Computed values

formula	system	method	remark	reaction energy ΔE<sub>r</sub> with non-interacting reactants and non-interacting products [eV]
near-interface Ge dangling-bond defect backed by one Ge and two Si at SiO<sub>2</sub> on relaxed Si<sub>0.75</sub>Ge<sub>0.25</sub>(001)	0.9 Å into the Si0.75Ge0.25 from interface 1, total charge 0, reaction: Ge• + HCl → Ge-Cl + H	HISS	one path at one site in one model; an end point may not be fully relaxed; not checked against measurements	1.14